DFT results

crystal, space group, system, functional, "nearest-neighbour Ti–Zn distance, charge state +2 [Å]", "nearest-neighbour Ti–Zn distance, charge state +1 [Å]"
ZnTe, F-43m, interstitial Ti, HSE06, 2.83, 2.78